In2GaSe2S, ultrathin sheet by PBEsol → ΔE_mix vs. isostructural 2D In3Se2S and 2D Ga3Se2S 10.33 meV atom⁻¹
InGa5Se4S2, ultrathin sheet by LDA → ΔE_mix vs. isostructural 2D In3Se2S and 2D Ga3Se2S 11.50 meV atom⁻¹